Calculated properties

At the r2SCAN+rVV10 level, ZnHgKRbAs2 (space group P3m1) shows a V_zz at the Rb nucleus of -3.44 ×10²¹ V/m², an asymmetry parameter of the electric field gradient at Rb of 0.00, an absolute value of the nuclear quadrupole coupling constant of rubidium of 11.1 MHz, a position of the highest-frequency peak in the rubidium NQR spectrum of 5.55 MHz, a V_zz at the K nucleus of -0.76 ×10²¹ V/m² and an asymmetry parameter of the electric field gradient at K of 0.00.

According to r2SCAN+rVV10, C4H14Cl4CuN2 (space group P21/c) has a V_zz at the N nucleus of 1.49 ×10²¹ V/m², an asymmetry parameter of the electric field gradient at N of 0.31, an absolute value of the nuclear quadrupole coupling constant of nitrogen of 0.736 MHz, a position of the highest-frequency peak in the nitrogen NQR spectrum of 0.609 MHz, a V_zz at the Cu nucleus of -9.68 ×10²¹ V/m² and an asymmetry parameter of the electric field gradient at Cu of 0.08.

At the r2SCAN+rVV10 level, TaLi3SeS3 (space group R3m) shows a V_zz at the Li nucleus of -0.048 ×10²¹ V/m², an asymmetry parameter of the electric field gradient at Li of 0.27, an absolute value of the nuclear quadrupole coupling constant of lithium of 0.047 MHz, a position of the highest-frequency peak in the lithium NQR spectrum of 0.024 MHz, a V_zz at the Ta nucleus of 2.18 ×10²¹ V/m² and an asymmetry parameter of the electric field gradient at Ta of 0.00.

At the r2SCAN+rVV10 level, NbOCl3 (space group P-421m) shows a V_zz at the Nb nucleus of -18.8 ×10²¹ V/m², an asymmetry parameter of the electric field gradient at Nb of 0.23, an absolute value of the nuclear quadrupole coupling constant of niobium of 145 MHz, a position of the highest-frequency peak in the niobium NQR spectrum of 24.1 MHz, a V_zz at the O nucleus of -1.55 ×10²¹ V/m² and an asymmetry parameter of the electric field gradient at O of 0.52.

According to r2SCAN+rVV10, Sn3SrS4 (space group Pm) has a V_zz at the Sr nucleus of 2.41 ×10²¹ V/m², an asymmetry parameter of the electric field gradient at Sr of 0.13, an absolute value of the nuclear quadrupole coupling constant of strontium of 17.8 MHz and a position of the highest-frequency peak in the strontium NQR spectrum of 2.96 MHz.

According to r2SCAN meta-GGA, HgNa2GeO4 (space group Pmn21) has a V_zz at the Na nucleus of -0.75 ×10²¹ V/m², an asymmetry parameter of the electric field gradient at Na of 0.56, an absolute value of the nuclear quadrupole coupling constant of sodium of 1.88 MHz, a position of the highest-frequency peak in the sodium NQR spectrum of 0.987 MHz, a V_zz at the Ge nucleus of -1.66 ×10²¹ V/m² and an asymmetry parameter of the electric field gradient at Ge of 0.42.

At the r2SCAN meta-GGA level, Ba3Si23 (space group Pm-3n) shows a V_zz at the Ba nucleus of -0.34 ×10²¹ V/m², an asymmetry parameter of the electric field gradient at Ba of 0.00, an absolute value of the nuclear quadrupole coupling constant of barium of 1.94 MHz and a position of the highest-frequency peak in the barium NQR spectrum of 0.968 MHz.

According to r2SCAN+U+rVV10, CsCrGe2Cl8 (space group P-3) has a V_zz at the Cs nucleus of -4.31 ×10²¹ V/m², an asymmetry parameter of the electric field gradient at Cs of 0.00, an absolute value of the nuclear quadrupole coupling constant of cesium of 0.357 MHz, a position of the highest-frequency peak in the cesium NQR spectrum of 0.077 MHz, a V_zz at the Cr nucleus of -0.125 ×10²¹ V/m² and an asymmetry parameter of the electric field gradient at Cr of 0.00.

At the r2SCAN meta-GGA level, Sr6CaHfB6O18 (space group R-3) shows a V_zz at the Sr nucleus of -6.22 ×10²¹ V/m², an asymmetry parameter of the electric field gradient at Sr of 0.89, an absolute value of the nuclear quadrupole coupling constant of strontium of 45.9 MHz, a position of the highest-frequency peak in the strontium NQR spectrum of 7.13 MHz, a V_zz at the Ca nucleus of -1.09 ×10²¹ V/m² and an asymmetry parameter of the electric field gradient at Ca of 0.00.

At the r2SCAN+rVV10 level, RbTlAl2Cl8 (space group R-3) shows a V_zz at the Al nucleus of -0.196 ×10²¹ V/m², an asymmetry parameter of the electric field gradient at Al of 0.00, an absolute value of the nuclear quadrupole coupling constant of aluminum of 0.694 MHz and a position of the highest-frequency peak in the aluminum NQR spectrum of 0.208 MHz.

At the r2SCAN+rVV10 level, PuBaLiTe3 (space group Cmcm) shows a V_zz at the Li nucleus of -0.033 ×10²¹ V/m², an asymmetry parameter of the electric field gradient at Li of 0.05, an absolute value of the nuclear quadrupole coupling constant of lithium of 0.032 MHz, a position of the highest-frequency peak in the lithium NQR spectrum of 0.016 MHz, a V_zz at the Ba nucleus of -3.17 ×10²¹ V/m² and an asymmetry parameter of the electric field gradient at Ba of 0.29.

According to r2SCAN meta-GGA, CuLuPbSeS2 (space group Cmcm) has a V_zz at the Pb nucleus of 12.9 ×10²¹ V/m², an asymmetry parameter of the electric field gradient at Pb of 0.18, a V_zz at the Lu nucleus of 5.01 ×10²¹ V/m², an asymmetry parameter of the electric field gradient at Lu of 0.88, an absolute value of the nuclear quadrupole coupling constant of lutetium of 423 MHz and a position of the highest-frequency peak in the lutetium NQR spectrum of 83.2 MHz.